First-principles data

Within GGA-PBEsol, the neutral nitrogen self-interstitial (N_{i}) in w-BN (36 atoms per supercell) is found to have a displacement d_max of the most displaced host atom of 0.611 Å. Within GGA-PBEsol, a neutral O interstitial in Hf4TiN5 (space group I4/mmm) (50-atom cell) is found to have a displacement d_max of the most displaced host atom of 0.460 Å. Neutral oxygen in an interstitial position (O_{i}) in TaSnS2 (space group P63/mmc) (32 atoms per supercell) was studied in r²SCAN, where its displacement d_max of the most displaced host atom equals 0.371 Å. Within GGA-PBEsol, the neutral tin self-interstitial (Sn_{i}) in AuSn2 (space group Fm-3m) (24 atoms per supercell) is found to have a displacement d_max of the most displaced host atom of 0.119 Å. Within GGA-PBE, a neutral Zn interstitial in MgZnO2 (space group Pmn21) (32-atom cell) is found to have a displacement d_max of the most displaced host atom of 1.073 Å. Within GGA-PBEsol, the neutral lithium self-interstitial (Li_{i}) in LiRh (space group P-6m2) (36 atoms per supercell) is found to have a displacement d_max of the most displaced host atom of 0.438 Å. Neutral hydrogen in an interstitial position (H_{i}) in BaMn2Sb2 (space group I4/mmm) (25 atoms per supercell) was studied in r²SCAN, where its displacement d_max of the most displaced host atom equals 0.233 Å. Within PBE+D3(BJ), neutral lithium in an interstitial position (Li_{i}) in TaWS2Se2 (space group P-6m2) (24 atoms per supercell) is found to have a displacement d_max of the most displaced host atom of 0.996 Å. Within GGA-PBE, a neutral B interstitial in KIr4O8 (space group I4/m) (26-atom cell) is found to have a displacement d_max of the most displaced host atom of 1.552 Å. Within GGA-PBE, the neutral zinc self-interstitial (Zn_{i}) in Zn2Al5 (space group C2/m) (35 atoms per supercell) (remark: doubtful: the result may have an error that comes from the set-up or the analysis) is found to have a displacement d_max of the most displaced host atom of 2.009 Å. Neutral copper in an interstitial position (Cu_{i}) in VSnSe4 (space group P2/m) (24 atoms per supercell) was studied in PBE+D3(BJ), where its displacement d_max of the most displaced host atom equals 0.460 Å. Neutral boron in an interstitial position (B_{i}) in TiNbRu4Al2 (space group R-3m) (32 atoms per supercell) was studied in GGA-PBE, where its displacement d_max of the most displaced host atom equals 0.482 Å. Within GGA-PBEsol, neutral hydrogen in an interstitial position (H_{i}) in zinc-blende AlP (space group F-43m) (54 atoms per supercell) is found to have a displacement d_max of the most displaced host atom of 0.667 Å. Within GGA-PBEsol, a neutral Cd interstitial in CdZnGe2O6 (space group R3) (40-atom cell) is found to have a displacement d_max of the most displaced host atom of 0.430 Å. Within GGA-PBE, neutral carbon in an interstitial position (C_{i}) in beta-MoGe2 (space group I4/mmm) (27 atoms per supercell) is found to have a displacement d_max of the most displaced host atom of 0.237 Å. Within GGA-PBEsol, the neutral oxygen self-interstitial (O_{i}) in Li2WO4 (space group Fd-3m) (28 atoms per supercell) is found to have a displacement d_max of the most displaced host atom of 0.756 Å. Neutral nitrogen in an interstitial position (N_{i}) in ThCr2Si2-type BaRh2As2 (25 atoms per supercell) was studied in GGA-PBEsol, where its displacement d_max of the most displaced host atom equals 0.234 Å. The neutral calcium self-interstitial (Ca_{i}) in CaV2O6 (space group C2/m) (27 atoms per supercell) was studied in GGA-PBE, where its displacement d_max of the most displaced host atom equals 0.433 Å. Within PBE+D3(BJ), neutral fluorine in an interstitial position (F_{i}) in NbMoS4 (space group Pmma) (24 atoms per supercell) is found to have a displacement d_max of the most displaced host atom of 0.139 Å. Within GGA-PBEsol, a neutral N interstitial in In4CN3 (space group Pm-3m) (32-atom cell) is found to have a displacement d_max of the most displaced host atom of 0.559 Å. A neutral Pt interstitial in PtNi3Ge2Si2 (space group Pm) (32-atom cell) was studied in GGA-PBE, where its displacement d_max of the most displaced host atom equals 2.457 Å. A neutral C interstitial in Pt (space group I4/mmm) (under -1% of biaxial strain in the (001) plane, 27-atom cell) was studied in GGA-PBE, where its displacement d_max of the most displaced host atom equals 0.075 Å. The neutral tin self-interstitial (Sn_{i}) in ZrSn4S10 (space group P-3m1) (45 atoms per supercell) was studied in PBE+D3(BJ), where its displacement d_max of the most displaced host atom equals 0.539 Å. Within GGA-PBE, neutral copper in an interstitial position (Cu_{i}) in GaP (32 atoms per supercell) is found to have a displacement d_max of the most displaced host atom of 0.047 Å. Within GGA-PBE, neutral hydrogen in an interstitial position (H_{i}) in InGa3Al2N6 (space group P3m1) (36 atoms per supercell) is found to have a displacement d_max of the most displaced host atom of 0.296 Å. The neutral strontium self-interstitial (Sr_{i}) in rosiaite-type SrSb2O6 (27 atoms per supercell) was studied in GGA-PBEsol, where its displacement d_max of the most displaced host atom equals 0.384 Å. Neutral lithium in an interstitial position (Li_{i}) in InAs (32 atoms per supercell) was studied in GGA-PBEsol, where its displacement d_max of the most displaced host atom equals 0.059 Å. Neutral lithium in an interstitial position (Li_{i}) in TaSiC2 (space group P63mc) (32 atoms per supercell) was studied in GGA-PBE, where its displacement d_max of the most displaced host atom equals 0.127 Å. Within rev-vdW-DF2, a neutral H interstitial in C (space group C2/m) (36-atom cell) is found to have a displacement d_max of the most displaced host atom of 0.081 Å. Within GGA-PBE, neutral nitrogen in an interstitial position (N_{i}) in CsCl-type RuAl (32 atoms per supercell) is found to have a displacement d_max of the most displaced host atom of 0.338 Å. Neutral oxygen in an interstitial position (O_{i}) in GeS2 (space group P42/nmc) (24 atoms per supercell) was studied in PBE+D3(BJ), where its displacement d_max of the most displaced host atom equals 0.607 Å. Neutral lithium in an interstitial position (Li_{i}) in Sc2AlN3 (space group Immm) (30 atoms per supercell) was studied in GGA-PBE, where its displacement d_max of the most displaced host atom equals 0.345 Å.